DFT results

crystal & system & method & remark & result \\
\hline
low-cristobalite SiO$_2$(101) carrying 4.9 Si-H moieties per nm² & reaction Si-H* + Ru(PhEt)(Et-chd) → Si-Ru(Et-chd)(PhEt·H)* (Ru(PhEt)(Et-chd) = (1-ethyl-1,4-cyclohexadiene)(ethylbenzene)ruthenium), 1.63 nm² cell & optB88-vdW//r2SCAN+rVV10 & r2SCAN+rVV10 missed its lab check on barriers; a lower path may exist & energy barrier with respect to the adsorbed state 1.61 eV; saddle-point energy relative to the isolated reactants 0.70 eV; largest barrier from any local minimum along the path 1.62 eV \\
Cu (111), bare & reaction HfCp(NMe2)3 → C11H22HfN3* + H* (by C-H scission; HfCp(NMe2)3 = (cyclopentadienyl)tris(dimethylamido)hafnium) at a full inhibitor layer of thiophene (bound by thiophene → C4H3S* + ½ H2; 4.7 per nm²), 1.48 nm² cell, gas at 10 Pa & transition-state theory on optB88-vdW//r2SCAN+rVV10 & not checked against measurements; with estimated vibrations & Arrhenius activation energy E$_a$ with the adsorbed state as initial state, T = 250 °C 1.85 eV; log10 of the rate constant from the adsorbed state in s⁻¹ at 250 °C -5.1; decadic logarithm of the reaction probability per incident molecule at 250 °C -17.3 \\
clean TiSi$_2$(001) with the C54 structure & reaction HfCp(OMe)3 → Hf(C5H5)(OMe)2* + OMe* (HfCp(OMe)3 = (cyclopentadienyl)trimethoxohafnium), 1.57 nm² cell, gas at 10 Pa & transition-state theory on rev-vdW-DF2//r2SCAN+rVV10 & this method missed its lab check on sticking probabilities; other bonds change too; the slab has a lower form & log10 of the rate constant from the adsorbed state in s⁻¹ at 250 °C 8.2 \\
pristine NiSi(010) in the Pnma setting, where b is the smallest lattice parameter & reaction MoO2Cl2 → MoOCl2* + O* at a full inhibitor layer of butanethiol (bound by BuSH → C4H9S* + H*; 4.4 per nm²), less one molecule per cell,, 1.13 nm² cell & optB88-vdW//r2SCAN+rVV10 & not checked against measurements; from a constrained structure, not a true saddle; the reference layer relaxed to a lower form; the slab has a lower form; the top may be a constrained point on the way into the layer & saddle-point energy relative to the isolated reactants -0.39 eV; change in transition-state energy due to the inhibitor (inhibited − uninhibited, most favorable site on each) 1.15 eV \\
Si$_{0.5}$Ge$_{0.5}$(100) surface in which each Si–Ge dimer has OH on Si and H on Ge, with the OH alternating between the two sides of the row & reaction O-[C3H9Si]* + HfCl4 → O-HfCl3* + [C3H9Si]Cl at a full inhibitor layer of (dimethylamino)trimethylsilane (bound by SiMe3(NMe2) + H* → SiC3H9* + C2H7N; 3.3 per nm²), 1.22 nm² cell & ωB97M-V//r2SCAN+rVV10 & not checked against measurements; a higher saddle may lie on the way; one random arrangement of the alloy & saddle-point energy relative to the isolated reactants 2.07 eV; energy barrier with respect to the adsorbed state 2.48 eV \\
clean (100) surface of TiN & RuO4 adsorbed on a full inhibitor layer of benzaldehyde (bound by benzaldehyde → benzaldehyde*; 2.2 per nm²), 1.78 nm² cell & transition-state theory on optB88-vdW//r2SCAN+rVV10 & not checked against measurements; its electronic state is in doubt; with estimated vibrations & Arrhenius activation energy E$_a$,des for desorption of the intact molecule, T = 250 °C 5.77 eV; log10(k$_{des}$/s⁻¹) for molecular desorption at 150 °C -50.9; log10(k$_{des}$/s⁻¹) for molecular desorption at 250 °C -37.8; log10(k$_{des}$/s⁻¹) for molecular desorption at 350 °C -28.9 \\
amorphous HfO2 with 6.7 F per nm² & reaction [C2H6N]* + MoCl5 → Cl* + [C2H6N]MoCl4 at a full inhibitor layer of (dimethylamino)trimethylsilane (bound by SiMe3(NMe2) + F* → C2H6N* + SiC3H9F; 2.5 per nm²), 1.19 nm² cell & optB88-vdW//r2SCAN+rVV10 & not checked against measurements; one patch of a glass that a learned potential made; other bonds change too; the slab has a lower form & ΔE, separated reactants → separated products -0.89 eV \\
NH$_2$/NH-terminated amorphous Si$_3$N$_4$ (4.3 NH$_2$/nm², 4.3 NH/nm²) & reaction N-H* + Mn(EtCp)2 → N-Mn(EtCp)* + EtCpH (Mn(EtCp)2 = bis(ethylcyclopentadienyl)manganese), 1.16 nm² cell & r2SCAN+rVV10 & its edge-sharing tetrahedra may be unusually reactive; one patch of a glass that a learned potential made; the slab has a lower form & Mn–N bond length of the newly formed bond in the product 1.98 angstrom \\
model native oxide of W: a-WO$_3$, 4.1 OH nm⁻² & reaction Mo(MeCp)(CO)2(NO) → Mo(CO)2(NO)* + MeCp* (Mo(MeCp)(CO)2(NO) = dicarbonyl(methylcyclopentadienyl)(nitrosyl)molybdenum), 1.46 nm² cell, gas at 10 Pa & transition-state theory on HSE06-D3(BJ)//r2SCAN+rVV10 & r2SCAN+rVV10 missed its lab check on sticking probabilities; from a constrained structure, not a true saddle; one patch of a glass that a learned potential made; with estimated vibrations & log10 of the rate constant from the adsorbed state in s⁻¹ at 250 °C 1.1 \\
amorphous Ta2O5 with 4.7 OH per nm², carrying the product of O-H* + Mo(NMe2)4 → O-Mo(NMe2)3* + HNMe2 (with further changes of bonds) & reaction Mo(NMe2)2(NMe2·H)* + H2 → MoH(NMe2)(NMe2·H)* + HNMe2, 1.27 nm² cell, gas at 10 Pa & transition-state theory on optB88-vdW//r2SCAN+rVV10 & not checked against measurements; one patch of a glass that a learned potential made; the precursor's own reaction is doubtful; the slab has a lower form & Arrhenius activation energy E$_a$ with the adsorbed state as initial state, T = 250 °C 1.01 eV; log10 of the rate constant from the adsorbed state in s⁻¹ at 250 °C 1.4; log10 k$_r$ (reverse reaction, k$_r$ in s⁻¹) at 250 °C 6.4; k$_B$ T² d ln k$_{des}$/dT for the gaseous product at 250 °C 0.71 eV; log10 of the first-order rate constant for desorption of the gaseous product in s⁻¹ at 250 °C 10.6; decadic logarithm of the reaction probability per incident molecule at 250 °C -11.3 \\
hydroxylated monoclinic ZrO$_2$(-111) slab with 4.5 bridging OH groups per square nanometre, bearing the O-H* + MoOCl$_4$ → O-MoOCl$_3$* + HCl product & reaction MoOCl3* + H2 → MoHCl3(OH)*, 1.33 nm² cell, gas at 10 Pa & transition-state theory on HSE06-D3(BJ)//r2SCAN+rVV10 & not checked against measurements; the product can fall back, so it assumes a further step that takes 1 s; with estimated vibrations & log10 of the site-normalized net reaction rate in s⁻¹ at 150 °C, with competing channels neglected -18.4; log10 of the site-normalized net reaction rate in s⁻¹ at 250 °C, with competing channels neglected -15.7; log10 of the site-normalized net reaction rate in s⁻¹ at 350 °C, with competing channels neglected -15.1; log10 of the site-normalized net reaction rate in s⁻¹ at 450 °C, with competing channels neglected -14.6 \\
amorphous MoO3 with 4.1 OH per nm² (a model of molybdenum's native oxide), carrying the product of O-H* + Ru(acac)3 → O-Ru(acac)2* + Hacac & H2 adsorbed, 1.46 nm² cell & r2SCAN+rVV10 & not checked against measurements; one patch of a glass that a learned potential made; the precursor's own reaction is doubtful & energy change on adsorption of the intact molecule (negative if bound) -0.07 eV \\
non-crystalline RuO$_2$ skin on Ru(0001) carrying 3.8 OH groups per nm² (native oxide of ruthenium, modelled) & reaction [C4H9S]* + Hf(NMe2)4 → NMe2* + [C4H9S]Hf(NMe2)3 (Hf(NMe2)4 = tetrakis(dimethylamido)hafnium) at a full inhibitor layer of butanethiol (bound by BuSH + OH* → C4H9S* + H2O; 3.8 per nm²), 1.57 nm² cell, gas at 10 Pa & transition-state theory on optB88-vdW//r2SCAN+rVV10 & not checked against measurements; from a constrained structure, not a true saddle; its electronic state is in doubt; one patch of a glass that a learned potential made; with estimated vibrations & Arrhenius activation energy E$_a$ with the adsorbed state as initial state, T = 250 °C 1.55 eV; log10 of the rate constant from the adsorbed state in s⁻¹ at 250 °C -4.9; decadic logarithm of the reaction probability per incident molecule at 250 °C -14.1 \\
Ru (0001), bare & reaction C2H5S* → C2H5* + S* at a full inhibitor layer of diethyl sulfide (bound by Et2S → C2H5S* + C2H5*; 2.5 per nm²), 1.57 nm² cell & r2SCAN+rVV10 & - & QTAIM charge of the reacting Ru atom at the transition state 0.12 e; QTAIM charge of the reacting C atom at the transition state -0.14 e; QTAIM charge of the reacting S atom at the transition state -0.43 e \\
H-passivated Ge(100)-2×1 with each dimer atom bonded to one H & reaction Ge-H* + MoOCl4 → Ge-Cl* + MoHOCl3, 1.28 nm² cell & HSE06-D3(BJ)//r2SCAN+rVV10 & not checked against measurements & reaction energy with the products still adsorbed, referenced to the separated reactants -0.84 eV; ΔE, separated reactants → separated products -0.28 eV; ΔE$_{des}$ (gaseous product) 0.57 eV \\
amorphous Al$_2$O$_3$ with 7.2 OH per square nanometre, following O-H* + MoO$_2$Br$_2$ → O-MoO$_2$Br* + HBr & reaction MoO2Br* + H2 → MoHO2* + HBr, 1.11 nm² cell & r2SCAN+rVV10 & not checked against measurements; one patch of a glass that a learned potential made; the slab has a lower form & energy barrier with respect to the adsorbed state 1.68 eV; saddle-point energy relative to the isolated reactants 1.56 eV; reaction energy with the products still adsorbed, referenced to the separated reactants 1.16 eV; ΔE, separated reactants → separated products 1.48 eV; ΔE$_{des}$ (gaseous product) 0.32 eV \\